{"compound": "cubic La3Al", "space_group": "Pm-3m", "system": "in the unit cell of La3Sn", "method": "DFT-LDA", "remark": "doubtful", "average Fermi velocity [10⁵ m/s]": 3.014}
{"compound": "tetragonal ordered CeTe0.5S0.5", "space_group": "P4/mmm", "method": "GGA-PBEsol", "average Fermi velocity [10⁵ m/s]": 1.000, "largest atomic spin magnetic moment [Bohr magnetons]": 0.677}
{"compound": "trigonal HfMoN2", "space_group": "P-3m1", "method": "GGA-PBE", "average Fermi velocity [10⁵ m/s]": 3.779}
{"compound": "cubic LaPb3", "space_group": "Pm-3m", "method": "r²SCAN", "remark": "doubtful", "average Fermi velocity [10⁵ m/s]": 5.450}